{"compound": "monoclinic PtRhSe4", "space_group": "No. 12", "method": "r2SCAN+rVV10", "plasma frequency [eV]": 3.79, "rms Fermi velocity [×10⁵ m/s]": 6.75, "resistivity times mean free path [×10⁻¹⁶ Ω m²]": 24.2, "lowest plasma frequency [eV]": 2.98, "highest plasma frequency [eV]": 4.23, "resistivity times mean free path along best axis [×10⁻¹⁶ Ω m²]": 19.0}
{"compound": "tetragonal AuSrY", "space_group": "No. 129", "method": "r²SCAN", "net spin moment (with spin-orbit coupling) [μB per formula unit]": 0.47}
{"compound": "K2Sc2US6", "space_group": "C2/m", "method": "r2SCAN+rVV10", "sizes of spin moments (with spin-orbit coupling, U) [μB]": 1.75}
{"compound": "TaNi6Ga", "space_group": "P-6m2", "method": "r²SCAN", "states at Fermi level with spin-orbit coupling [per eV per atom]": 0.42}
{"compound": "monoclinic Al11CoMg17", "space_group": "No. 8", "method": "r²SCAN", "mean Bader charge (Mg) [e]": 1.39, "mean Bader charge (Co) [e]": -3.75, "mean Bader charge (Al) [e]": -1.81}
{"compound": "K3AuH2", "space_group": "P21/m", "method": "HSE", "theoretical band gap [eV]": 2.92}
{"compound": "trigonal Cl6CsNaTh", "space_group": "No. 163", "method": "r2SCAN+rVV10", "mean Bader basin volume (Cs) [Å³]": 39.6, "mean Bader basin volume (Na) [Å³]": 9.1, "mean Bader basin volume (Th) [Å³]": 20.2, "mean Bader basin volume (Cl) [Å³]": 37.0}
{"compound": "InNbO4", "space_group": "C2/m", "method": "r2SCAN shifted to the HSE06 gap", "refractive index at long wavelengths": 1.99, "electronic permittivity": 3.96, "refractive index at 589 nm": 2.04, "birefringence at long wavelengths": 0.065, "birefringence at 589 nm": 0.070, "Abbe number": 31}
{"compound": "monoclinic MoNi2Pt2", "space_group": "No. 12", "method": "r²SCAN", "states at the Fermi level [per eV per atom]": 0.79}
{"compound": "tetragonal AsCaPt3", "space_group": "No. 107", "method": "r²SCAN", "energy of formation [eV/atom]": -0.78}
{"compound": "monoclinic Br4FrKMn", "space_group": "No. 11", "method": "HSE", "sizes of the largest moments within atomic spheres (Mn) [μB]": 4.38}
{"compound": "orthorhombic Ag6CaSr", "space_group": "No. 25", "method": "r²SCAN", "energy of formation [eV/atom]": -0.17}